Simulation summary

| crystal | symmetry | case | theory | result |
|---|---|---|---|---|
| MoPdTi2 | P4/mmm, No. 123 | W incorporated on the Mo sublattice, site fraction 1/8 | DFT (r2SCAN) | unit-cell parameter a 3.166 Å; lattice constant c 6.242 Å; ⟨d⟩ from the doped site to its 8 NNs 2.695 Å; relative variation of the volume per atom 0.079 % |
| NiAs-type MgTe | P6_3/mmc, No. 194 | P incorporated on the Te sublattice, site fraction 1/24 | DFT (r2SCAN) | unit-cell parameter a 4.189 Å; lattice constant c 6.850 Å; ⟨d⟩ from the doped site to its 6 NNs 2.658 Å; relative variation of the volume per atom -1.130 % |
| Mg2Se3TeZn2 | Cm, No. 8 | P incorporated on the Se sublattice (next to 1 Mg and 3 Zn), site fraction 1/12 | DFT (r2SCAN) | unit-cell parameter a 13.87 Å; b-axis lattice constant 4.106 Å; lattice constant c 7.350 Å; ⟨d⟩ from the doped site to its 4 NNs 2.358 Å; relative variation of the volume per atom -0.776 % |
| Pt3Se10Zr2 | P-3m1, No. 164 | - | r²SCAN+D3(BJ) | unit-cell parameter a 3.738 Å; lattice constant c 28.31 Å |